When amorphous Sb47Se53 is calculated with r2SCAN+rVV10 (remark: a learned potential made the glass; its conductivities tend to be high), the k_min(300 K) in the Cahill-Pohl model is 0.27 W/(m·K), the high-temperature amorphous limit of thermal conductivity (Cahill–Pohl) is 0.28 W/(m·K), the longitudinal acoustic velocity is 2.34 km s⁻¹ and the shear-wave velocity V_S is 1.27 km s⁻¹.
We ran r2SCAN+rVV10 on Si58H42 glass (ρ = 1.776 g/cm³) (remark: a learned potential made the glass) and found that its k_min(300 K) in the Cahill-Pohl model is 0.96 W/(m·K), its high-temperature amorphous limit of thermal conductivity (Cahill–Pohl) is 1.1 W/(m·K), its longitudinal acoustic velocity is 5.73 km s⁻¹ and its shear-wave velocity V_S is 3.25 km s⁻¹.
When (In2O3)0.307(SnO2)0.405(SiO2)0.288 glass is calculated with r2SCAN+rVV10 (remark: a learned potential made the glass), the k_min(300 K) in the Cahill-Pohl model is 0.91 W/(m·K), the high-temperature amorphous limit of thermal conductivity (Cahill–Pohl) is 1.0 W/(m·K), the longitudinal acoustic velocity is 4.97 km s⁻¹ and the shear-wave velocity V_S is 2.52 km s⁻¹.
When (La2O3)0.429(ZrO2)0.571 glass is calculated with r2SCAN+rVV10 (remark: a learned potential made the glass), the k_min(300 K) in the Cahill-Pohl model is 0.84 W/(m·K), the high-temperature amorphous limit of thermal conductivity (Cahill–Pohl) is 0.93 W/(m·K), the longitudinal acoustic velocity is 5.03 km s⁻¹ and the shear-wave velocity V_S is 2.58 km s⁻¹.
We ran r2SCAN+rVV10 on ZnO–In2O3 glass (78 mol% ZnO, 22 mol% In2O3) (remark: a learned potential made the glass) and found that its k_min(300 K) in the Cahill-Pohl model is 0.90 W/(m·K), its high-temperature amorphous limit of thermal conductivity (Cahill–Pohl) is 1.0 W/(m·K), its longitudinal acoustic velocity is 4.99 km s⁻¹ and its shear-wave velocity V_S is 2.42 km s⁻¹.
We ran r2SCAN+rVV10 on (Al2O3)0.307(HfO2)0.51(SiO2)0.183 glass (remark: a learned potential made the glass) and found that its k_min(300 K) in the Cahill-Pohl model is 1.1 W/(m·K), its high-temperature amorphous limit of thermal conductivity (Cahill–Pohl) is 1.3 W/(m·K), its longitudinal acoustic velocity is 5.60 km s⁻¹ and its shear-wave velocity V_S is 2.99 km s⁻¹.
When (La2O3)0.439(HfO2)0.561 glass is calculated with r2SCAN+rVV10 (remark: a learned potential made the glass), the k_min(300 K) in the Cahill-Pohl model is 0.75 W/(m·K), the high-temperature amorphous limit of thermal conductivity (Cahill–Pohl) is 0.82 W/(m·K), the longitudinal acoustic velocity is 4.49 km s⁻¹ and the shear-wave velocity V_S is 2.27 km s⁻¹.
We ran r2SCAN+rVV10 on amorphous Hf84Nb16 oxide (remark: a learned potential made the glass) and found that its k_min(300 K) in the Cahill-Pohl model is 0.92 W/(m·K), its high-temperature amorphous limit of thermal conductivity (Cahill–Pohl) is 1.0 W/(m·K), its longitudinal acoustic velocity is 4.82 km s⁻¹ and its shear-wave velocity V_S is 2.53 km s⁻¹.
We ran r2SCAN+rVV10 on Ga8Ge14Te78 glass (at.%) (remark: a learned potential made the glass; its conductivities tend to be high) and found that its k_min(300 K) in the Cahill-Pohl model is 0.24 W/(m·K), its high-temperature amorphous limit of thermal conductivity (Cahill–Pohl) is 0.24 W/(m·K), its longitudinal acoustic velocity is 2.23 km s⁻¹ and its shear-wave velocity V_S is 1.19 km s⁻¹.
We ran r2SCAN+rVV10 on amorphous Si75Ca25 oxide (remark: a learned potential made the glass) and found that its k_min(300 K) in the Cahill-Pohl model is 1.0 W/(m·K), its high-temperature amorphous limit of thermal conductivity (Cahill–Pohl) is 1.2 W/(m·K), its longitudinal acoustic velocity is 5.81 km s⁻¹ and its shear-wave velocity V_S is 3.34 km s⁻¹.
When (Ta2O5)0.537(Bi2O3)0.315(TiO2)0.148 glass is calculated with r2SCAN+rVV10 (remark: a learned potential made the glass), the k_min(300 K) in the Cahill-Pohl model is 0.64 W/(m·K), the high-temperature amorphous limit of thermal conductivity (Cahill–Pohl) is 0.67 W/(m·K), the longitudinal acoustic velocity is 3.47 km s⁻¹ and the shear-wave velocity V_S is 1.90 km s⁻¹.
When Si0.93Al0.07O1.087N0.585 glass is calculated with r2SCAN+rVV10 (remark: a learned potential made the glass), the k_min(300 K) in the Cahill-Pohl model is 1.3 W/(m·K), the high-temperature amorphous limit of thermal conductivity (Cahill–Pohl) is 1.6 W/(m·K), the longitudinal acoustic velocity is 7.54 km s⁻¹ and the shear-wave velocity V_S is 4.40 km s⁻¹.
We ran r2SCAN+rVV10 on As39Te33Se28 glass (at.%) (remark: a learned potential made the glass; its conductivities tend to be high) and found that its k_min(300 K) in the Cahill-Pohl model is 0.26 W/(m·K), its high-temperature amorphous limit of thermal conductivity (Cahill–Pohl) is 0.26 W/(m·K), its longitudinal acoustic velocity is 2.23 km s⁻¹ and its shear-wave velocity V_S is 1.20 km s⁻¹.
When amorphous Ga57In43 oxide is calculated with r2SCAN+rVV10 (remark: a learned potential made the glass), the k_min(300 K) in the Cahill-Pohl model is 0.97 W/(m·K), the high-temperature amorphous limit of thermal conductivity (Cahill–Pohl) is 1.1 W/(m·K), the longitudinal acoustic velocity is 5.25 km s⁻¹ and the shear-wave velocity V_S is 2.68 km s⁻¹.
We ran r2SCAN+rVV10 on C55H35Si10 glass (ρ = 2.283 g/cm³) (remark: a learned potential made the glass; the glass is under strong stress) and found that its k_min(300 K) in the Cahill-Pohl model is 1.9 W/(m·K), its high-temperature amorphous limit of thermal conductivity (Cahill–Pohl) is 3.3 W/(m·K), its longitudinal acoustic velocity is 10.5 km s⁻¹ and its shear-wave velocity V_S is 5.84 km s⁻¹.
We ran r2SCAN+rVV10 on (La2O3)0.408(SiO2)0.592 glass (remark: a learned potential made the glass) and found that its k_min(300 K) in the Cahill-Pohl model is 0.79 W/(m·K), its high-temperature amorphous limit of thermal conductivity (Cahill–Pohl) is 0.87 W/(m·K), its longitudinal acoustic velocity is 4.66 km s⁻¹ and its shear-wave velocity V_S is 2.33 km s⁻¹.